1. Nb2N in P-31m, C at an interstitial site (C_i), most stable site, C replaces N and kicks it off its lattice site, C bonded to 6 Nb, displaced N off-lattice: DFT-r2SCAN shortest carbon-niobium distance 2.18 Å, off-centre distance of carbon from the closest ideal nitrogen site (vacated) 0.02 Å